Computed values

| crystal | symmetry | case | theory | remark | result |
|---|---|---|---|---|---|
| CH₃OH* → CH₃O* + H* on Ru(101̄5) precovered with 1.2 dmpd nm⁻² | - | 1.69 nm² cell, dmpd: 2,4-dimethylpentadienyl | rev-vdW-DF2 | - | r(O···H) of the scissile bond in the transition structure 1.32 Å; magnitude of the imaginary frequency at the transition state in the rigid-slab approximation 1264 cm^-1; net QTAIM charge on the adsorbate in the transition state -0.32 e; ΔZPE‡ (forward) -0.21 eV |
| C | Fd-3m | S on C's site next to interstitial H, charge +1, C3v symmetry | RPBE at r2SCAN's lattice | - | d(H–S) at the defect 1.288 Å |
| gas-phase dissociation GaCpMe2⁻ → GaCpMe⁻ (rearranged) + CH3 | - | - | ωB97M-V//ωB97X-D3(BJ) | not checked against measurements | E_diss at 0 K 1.55 eV |
| initially bare MgO(100) with 2.8 O per 100 Å² replaced by S | - | reaction O(surface) + H2S(g) → S(surface) + H2O(g), 1.41 nm^2 surface supercell | rev-vdW-DF2//r2SCAN+rVV10 | not checked against measurements | integral reaction energy at this coverage, averaged from zero coverage 0.44 eV; ΔE_r averaged over the coverage interval starting at 0.7 nm⁻² and ending at this coverage 0.49 eV |